crystal & space group & system & theory & remark & result \\
\hline
Si & - & ($\mathrm{Se_{Si}}$ + $\mathrm{N_{Si}}$) complex, charge 0, spin 1/2, about C3v symmetry, nucleus: Si with 3 Si at 2.33 to 2.35 Å and 1 Se at 2.42 Å, with the most spin, mean of 3 alike & r2SCAN on HSE06 geometries & the cell is far too small for this state; sensitive to the k-mesh; the isotropic part lacks core polarization & ²⁹Si Fermi contact term -16.3 MHz; anisotropic HF interaction constant b for ²⁹Si (defined by A∥ = a + 2b) -6.20 MHz \\
GaN(0001) at an Cl coverage of 3/4 relative to the outermost Ga atoms & - & one impact of a neutral 5 eV H atom, normal incidence, aimed 0.1 Å from the highest Ga atom, on a line passing 1.78 Å from Cl 1.8 Å above the top and 1.85 Å from Cl 1.8 Å above the top, slab at 0 K, at the moment of greatest force on the projectile & PBEsol on r2SCAN geometries & not checked against measurements; one trajectory, not a mean & relative potential energy (reference: substrate at rest, projectile far from the surface) 4.42 eV \\
HfZrO4 & Pc & Al on Zr's site next to W on Hf's site, polar orthorhombic phase, Hf and Zr in alternate (001) planes, charge -3, spin 1, about C1 symmetry, nucleus: Al with 6 O at 1.83 to 2.09 Å, part of the defect, 3.66 Å from the atom with the most spin & HSE & the isotropic part lacks core polarization & smallest-magnitude principal component of A(²⁷Al) 12.0 MHz; principal ²⁷Al hyperfine coupling of second-largest magnitude 12.4 MHz; aluminum-27 A-tensor principal value with the largest magnitude 14.8 MHz \\
cubic rocksalt (B1) AlN with strontium and hafnium substituting 4.17% and 4.17% of the cations, respectively & - & σ = 0, single SQS configuration, Al$_{44}$Sr$_2$Hf$_2$N$_{48}$ & r2SCAN+rVV10 & - & average Bader charge of Al 2.53 e; average Bader charge of Hf 2.42 e; average Bader charge of Sr 1.35 e; average Bader charge of N -2.48 e \\
reaction HfCp(NH)* + H* → Hf(NH)* + CpH* on Hf/N-terminated HfN(100) & - & - & harmonic transition-state theory on rev-vdW-DF2 & this method missed its lab check on barriers; the saddle is only one stage's, and another may be higher; DFT didn't follow the whole path & 200 °C forward rate constant per site at unit coverages, log10(k/s⁻¹) -8.5; 300 °C forward rate constant per site at unit coverages, log10(k/s⁻¹) -5.0; 400 °C forward rate constant per site at unit coverages, log10(k/s⁻¹) -2.4; log₁₀(k_−1/s⁻¹), reverse step, per site with θ = 1 for each reacting adsorbate, T = 300 °C 10.5 \\
F on O's site in amorphous Ga-Zn oxide (Ga:Zn = 5:1) & - & at an O site originally bonded to Ga at 1.86 Å, Ga at 1.86 Å, Ga at 1.95 Å & HSE06 (relaxed in HSE06) & a learned potential made the glass; not checked against measurements; one site in one model; one of its charges may have a lower form & E$_c$ − ε(+/-) 0.30 eV \\
alpha-quartz SiO2 & P3221 & Hf on Si's site next to S on O's site, charge +1, spin 1/2, about C1 symmetry, nucleus: O with 1 Si at 1.61 Å and 1 Hf at 1.93 Å, 2.81 Å from the atom with the most spin & r2SCAN on HSE06 geometries & in a test radical the isotropic part was over 25% off the all-electron value & isotropic ¹⁷O hyperfine constant A$_{iso}$ -18.4 MHz; uniaxial hyperfine constant b of the oxygen-17 nucleus (A∥ = a + 2b) -6.79 MHz \\
bare rutile GeO2(110) & - & ordered monolayer of the carboxylic acid C9H18O2 (R-COOH → RCOO* + H*, R = octyl, H* on a surface anion), 2.8 molecules per nm², 1 per cell & optB88-vdW on rev-vdW-DF2 geometries & not checked against measurements; sensitive to the slab's thickness & energy change per molecule on reaction of the gas with the uncoated surface (negative if energy is released) -2.86 eV \\
SnS-type Si$_2$SSe monolayer, SiS side up and SiSe side down & - & polar shift rotated to zigzag, polar-phase lattice parameters & r²SCAN & not checked against measurements; the gap closes away from the polar form, so it's sensitive to the k-mesh; the gap closes, so it's sensitive to the k-mesh & E − E$_{polar}$ 1176.22 meV per 4-atom cell \\
interstitial O near the interfaces of Hf$_{0.5}$Zr$_{0.5}$O$_2$ over SiO$_2$ on Si(001) & - & 0.6 Å into the Si from interface 1, the upper (001) face of Si against SiO2, bonded to 2 Si at charge 0 & HSE & one site in one model; the defect moves or rebonds away from this site & total spin magnetisation in charge state 0 0.00 Bohr magnetons; shortest bond distance from the O atom, to a neighbouring Si, charge state 0 1.610 Å; IAO atomic charge of O for the defect in charge state 0 -0.91 e \\
one Se atom on free-standing monolayer 1H-MoS$_2$ with O in place of one S of the upper face & - & - & r2SCAN+rVV10 & bonds of the sheet break open; new bonds form within the sheet; the atom probably desorbs more easily than it passes & zero-point correction to the barrier to pass through the sheet from where it lands (from above) 0.00 eV \\
hydroxylated alpha-Al$_2$O$_3$ (0001) carrying 15.3 × 10¹⁴ bridging OH/cm² & - & band of the C-C stretch of CH bonded to two C and Ru (one mode per cell) at the reacting site after the step O-H* + RuCp2 → O-Ru(C5H5)* + CpH, supercell cross-section 1.4 nm² & r2SCAN+rVV10 & such values missed their lab check in r2SCAN+rVV10; the product may have lower forms & harmonic vibrational wavenumber ν̃ 1113 1/cm; harmonic band position after H → D exchange 1056 1/cm \\
amorphous In-Zn-O with In:Zn = 1:3 & - & O atom (of a hydroxyl; neighbours Zn at 2.00 Å (which has 4 O), Zn at 2.01 Å (4 O), In at 2.24 Å (3 O); H at 1.006 Å; 1.01 Å from the defect) at interstitial H (charge -1; as a hydroxyl; nearest metals Zn at 2.3 Å, Zn at 2.4 Å, Zn at 2.4 Å, In at 2.7 Å and Zn at 2.8 Å) & r2SCAN ΔSCF & a learned potential made the glass; it may ionize in a larger cell; metals trap two of the electrons, and in HSE06 such forms are almost never as stable as charge +1; includes a lasting rearrangement of the glass; without the cell's charged background, about 0.2 eV higher per unit of positive charge & O 1s core-level binding energy shift relative to the O average in the defect-free film 1.14 eV \\
monoclinic ZrO2 & P21/c & Cl on O's site, on the O site with 3 Zr neighbours at a mean 2.09 Å, net spin 1 μB at charge 0 and 0 μB at charge -1 & r²SCAN & one charge would lose its carrier to a band; such barriers missed their lab check, and real ones can be far lower & ΔE$_b$ for electron capture, q = 0 (classical, from potential energy curves along the configuration coordinate) 0.11 eV; nonradiative electron capture barrier in the Marcus approximation, charge state 0 before capture 0.12 eV \\
FePt & No. 123 & cleavage along the (001) plane, L10-ordered, one face Fe-terminated and the other Pt-terminated, cut across a 1.86 Å interplanar gap & GGA-PBEsol & - & energy per unit area to pull the two half-crystals rigidly apart by 0.15 Å 0.142 J m-2; energy per unit area to pull the two half-crystals rigidly apart by 0.3 Å 0.490 J m-2; energy per unit area to pull the two half-crystals rigidly apart by 0.45 Å 0.958 J m-2; energy per unit area to pull the two half-crystals rigidly apart by 0.6 Å 1.477 J m-2; energy per unit area to pull the two half-crystals rigidly apart by 0.8 Å 2.171 J m-2; energy per unit area to pull the two half-crystals rigidly apart by 1.05 Å 2.954 J m-2 \\
reconstructed OH-terminated amorphous InGaZnO$_4$ surface after OH-to-F exchange at 3.4 nm⁻² & - & recoil ejection of InF from the surface, 8.959 eV recoil of InF as a whole along the outward surface normal, 4 In-O and 1 In-F bonds to the surface, In 1.99 Å below the highest atom, 1.16 nm² cell, 0 K, single trajectory, departing fragment = kicked atoms plus any ligands still attached, minus any atoms that broke away & r2SCAN molecular dynamics & may be off, as the trajectory didn't conserve energy well; a learned potential made the glass & F$_{restore}$ on the departing fragment, t = 14.8 fs 3.40 eV/Å; F$_{restore}$ on the departing fragment, t = 31.3 fs 3.19 eV/Å; F$_{restore}$ on the departing fragment, t = 47.8 fs 3.12 eV/Å; F$_{restore}$ on the departing fragment, t = 70.3 fs 2.94 eV/Å; F$_{restore}$ on the departing fragment, t = 95.8 fs 2.20 eV/Å; F$_{restore}$ on the departing fragment, t = 133.3 fs 1.87 eV/Å \\
Ta$_2$AlC & No. 194 & $\mathrm{F_{i}}$ diffusion & RPBE on rescaled r2SCAN geometries & not checked against measurements & classical (001) in-plane migration barrier (no ZPE) 1.38 eV; activation energy for migration in the (001) plane including r2SCAN zero-point energy 1.37 eV \\
Re & No. 194 & isolated [10$\bar{1}$0] nanowire with a diameter of 0.56 nm, made, 8 atoms per unit cell & r²SCAN & not checked against measurements & excess energy with respect to bulk at 0 K 2.291 eV per atom; surface excess energy based on nominal area at 0 K 3.50 J m-2 \\
4H-SiC & - & ($\mathrm{F_{i}}$ + $\mathrm{Al_{Si}}$) complex, 4H polytype, charge 0, on the Si site with 4 C at 1.88 to 1.89 Å, atom: F with 1 C at 1.46 Å and 1 Al at 1.72 Å, part of the defect & PBEsol ΔSCF on r2SCAN geometries & such values missed their lab check, which had only other elements & F 1s core-level binding energy shift relative to substitutional F on the C site in charge state +1 -0.34 eV \\
intermediate in the gas-phase ligand-exchange reaction ReF6 + AlCl3 → ReClF5 + AlCl2F & - & multiplicity 2, with the old bond retained and the new bond formed & ωB97X-D3(BJ) & - & entropy minus the summed entropies of the isolated reactants, all at 1 bar and 298 K -165.6 J/(mol K); sum of Hirshfeld charges on the atoms of the first reactant -0.03 e; sum of atomic spin populations over the first reactant 0.99 \\
(OH + H)/GaAs(110) (one Ga-OH bond per top Ga, one As-H bond per top As) & - & C atom (in C2H6In; bonded to 3 H and In; one of 2 alike) of the adsorbed product of the step O-H* + InMe3 → O-InMe2* + CH4, coverage = 0.74/nm2 & r2SCAN on r2SCAN+rVV10 geometries & the surface is metastable, as it has a lower form; the product may have lower forms & atoms-in-molecules (AIM) charge on C in the ground state -0.41 e; Bader charge of C with the core hole (hole charge included) -1.19 e; Bader electron gain ΔN of the adsorbate in response to core ionization (overestimates the transferred charge) 0.15 \\
the gas-phase ion-pair formation e⁻ + BMe2(Me-amd) → BMe(Me-amd)⁺ + CH3⁻ + e⁻ & - & Me-amd: N,N'-dimethylacetamidinato & ωB97M-V//ωB97X-D3(BJ) & not checked against measurements & thermodynamic energy threshold E$_{thr}$ at 0 K 8.39 eV \\
clean Cu(100) & - & C atom (bonded to 3 H and N; one of 2 alike) of intact adsorbed SiMe3(NMe2), coverage = 0.99/nm2 & RPBE ΔSCF on r2SCAN+rVV10 geometries & not checked against measurements & core-level C 1s binding-energy shift (relative to C bonded to 3 H and N in gaseous SiMe3(NMe2), after adding the adsorbate-free surface's work function) -1.00 eV \\
bare Ru(0001) & - & C atom (bonded to 2 H and 2 C; one of 2 alike) of intact adsorbed butanal, coverage 0.99 per nm² & r2SCAN ΔSCF on r2SCAN+rVV10 geometries & not checked against measurements & core-level C 1s binding-energy shift (relative to C bonded to 2 H and 2 C in gaseous butanal, a mean over 2 such atoms, after adding the adsorbate-free surface's work function) -1.26 eV; initial-state part of the C 1s shift (relative to C bonded to 2 H and 2 C in gaseous butanal, a mean over 2 such atoms, after adding the adsorbate-free surface's work function) 1.10 eV; final-state (screening) part of the C 1s shift (relative to C bonded to 2 H and 2 C in gaseous butanal, a mean over 2 such atoms, after adding the adsorbate-free surface's work function) -2.36 eV \\